Computed values

RbCuF6 in R-3 (on the lattice of RbAuF6) was studied in MN15-L, where its computed lowest direct bandgap equals 1.679 eV.